Se hopping along Si⁴⁺-O-Si⁴⁺ in amorphous SiO2, model F (across 16: Si-O-Si 126°) / HSE06 (VASP, on relaxed structures, arrangements: 3, test path: True) / energy barrier for the hop: 0.0900 eV
Se_Si at the a-Ni0.50Si0.50/Si contact (plane 2, site 2, 4 Si neighbours, sample 4) / a tunnelling model on HSE06 + SOC / log₁₀(ρc in Ω·cm²): -9.21
Pt diffusion along the Si²⁺-O-Si⁴⁺ path (across 30, Si-O-Si bond angle 163°) in Si(110)/SiO2 interface model D at a strain of +0.5% / HSE06 (CP2K, on relaxed structures, arrangements: 3) / formation energy referenced to the atom in crystalline Si: 2.20 eV
O2 on 1/4 ML O/Pt(111) under +2% lattice strain / r2SCAN (VASP, free layers: 2, k points: 12, layers: 4, spin orbit: False) / E_act (O2 diss.): 0.43 eV / reaction energy for dissociative O2 adsorption: -1.59 eV / work function of the surface without the incoming O2: 5.84 eV